A vacancy–Ga defect pair (V(Zn)–Ga(Zn)) in monoclinic IGZO (#10) (Ga and Zn ordered in rows, charge -1, atom: O with 3 In at 2.09 to 2.10 Å, 2.0 Å from the defect) was studied in PBEsol ΔSCF on r2SCAN geometries (remark: such values missed their lab check), where its O 1s binding energy shift with respect to the corresponding site in the pristine bulk equals -1.12 eV and its O 1s core-level binding energy shift relative to the average over O sites in the perfect crystal equals -1.35 eV. (0001) cleavage through a layer of interstitial H in hexagonal cobalt (#194) (Γ_H = 4.78 nm⁻² (1 per 4 primitive 2D cells), cell charge q = 0, cleaved between atomic planes spaced by 1.98 Å) was studied in PBEsol, where its largest magnetic moment on any atom after rigid separation by 2.2 Å equals 1.80 μB and its maximum local magnetic moment at large rigid separation equals 1.80 μB.